DFT results

Within GGA-PBEsol, a single Al adatom on the fcc Al (110) surface (ideal cut) (remark: not checked against measurements; this ideal face wouldn't be stable in equilibrium) is found to have a formation energy (against the bulk) of 0.07 eV. Within DFT-LDA, wurtzite-structure Ga0.75Sc0.25N with 16.7% of its cation sites occupied by B (stress-free, one quasi-random Ga28Sc12B8N48 cell, uniform polarization reversal through the layered hexagonal structure) (remark: the same calculation in r2SCAN+rVV10 missed its lab check; real films switch at far lower fields) is found to have an intrinsic coercive field from the path's steepest slope (forward) of 29.0 MV/cm and an intrinsic coercive field from the path's steepest slope (backward) of 25.9 MV/cm. Interstitial Mn in diamond cubic Si (Fd-3m) (charge +2, spin 5/2, about Td symmetry, nucleus: Mn with 10 Si at 2.48 to 2.77 Å, part of the defect and with the most spin) was studied in HSE (remark: transition-metal guests' couplings missed their lab check; the orbital term is left out, and may be large), where its principal ⁵⁵Mn hyperfine value (smallest in size) equals -92.4 MHz, its principal ⁵⁵Mn hyperfine value (middle in size) equals -92.4 MHz, its principal ⁵⁵Mn hyperfine value (largest in size) equals -92.4 MHz and its core-polarization part of the isotropic ⁵⁵Mn hyperfine coupling equals -206 MHz. The reaction O-H* + Ru(EtCp)2 → O-Ru(EtCp)* + EtCpH (Ru(EtCp)2 = bis(ethylcyclopentadienyl)ruthenium) at a full inhibitor layer of butanoic acid (bound by nPrCOOH + OH* → C4H7O2* + H2O; 3.4 per nm²), less one molecule per cell, on a-SiO2 with an OH site density of 4.1 sites/nm² (1.45 nm² cell, gas at 10 Pa) was studied in transition-state theory on r2SCAN+rVV10 (remark: not checked against measurements; one patch of a glass that a learned potential made; the separated products may be too high; the slab has a lower form; with estimated vibrations), where its Arrhenius activation energy of desorption of the gaseous product (250 °C) equals 1.10 eV, its log10 of the prefactor of desorption of the gaseous product in s⁻¹ (250 °C) equals 17.7 and its log10 of the rate constant of desorption of the gaseous product in s⁻¹ (250 °C) equals 7.1.